DFT results

Q: What does HISS give for rocksalt PbSe (Fm-3m)?
A: The computed band gap is 0.88 eV.
Experimentally, PbSe (Fm-3m) has a band gap of 0.27 eV (halite).

Q: What does PBEsol give for trigonal SrMgPd2Si2 (P-3m1)?
A: The volume is 19.0 Å³/atom.

Task: estimate the rev-vdW-DF2 result for tetragonal Zr2WAu (P4/mmm).
Answer: volume 19.1 Å³/atom

Q: What does rSCAN give for WAl5 (P6322)?
A: The energy of formation is -0.19 eV/atom.

Q: What does r2SCAN give for anti-CdI2-type Ta2C?
A: The lattice constant a is 3.110 Å, the lattice constant c is 4.943 Å, the density is 15.00 g/cm³, the mean distance to the nearest neighbour is 2.190 Å and the mean distance from Ta to its 3 nearest neighbours is 2.190 Å.
Experimentally, Ta2C (P-3m1) has a = 3.097, c = 4.94 Å and a density of 15.1 g/cm³ (298 K).

Q: What does PBEsol+DMFT give for CoF2 (P42/mnm)?
A: The largest lasting moment of a d shell in the paramagnet is 2.931 μB and the largest instantaneous moment of a d shell is 2.943 μB.

Q: What does OFR2 give for LaYScGaC (Pmmm) (3 + 3 superlattice)?
A: The computed band gap is 0.00 eV.

Task: estimate the SCAN result for cubic Hf4C (Pm-3m) (remark: doubtful: it includes the strain energy of another functional's geometry).
Answer: energy of formation -0.30 eV/atom

Task: estimate the r2SCAN result for tetragonal MgMnSe2 (P4/nmm) ((2,2) superlattice) (remark: not the ground state).
Answer: computed band gap 0.30 eV

Task: estimate the r2SCAN result for orthorhombic AuCuAgS2 (Pmmn) ((2,2) superlattice) (remark: doubtful: this method may have relaxed the cell to another structure than the given one).
Answer: density of states within about 0.4 eV of the Fermi level 0.212 states/eV per atom

Q: What does HSE06 give for orthorhombic Ba2Ca2Mg3Cd (Fmmm) ((1,1) superlattice)?
A: The computed band gap is 0.00 eV.

Q: What does vdW-DF-cx give for 1T-VSeS (P3m1) (1 + 1 superlattice)?
A: The density of states within about 0.4 eV of the Fermi level is 0.671 states/eV per atom.